Calculations on a w-AlN(0001) capacitor (Pt(111) electrodes, shorted, V = 0) (8 cation planes thick, fcc Pt strained to fit the film, abrupt single-domain model, with 2/3 N added for each outermost cation at its top interface, polarized toward the top interface) with RPBE on r²SCAN+rVV10 geometries (remark: not checked against measurements; an electrode reconstructed; an electrode reconstructed in the reference capacitor) yield a ΔΦ_Bn (top interface, vs. stoichiometric interface) of -0.17 eV.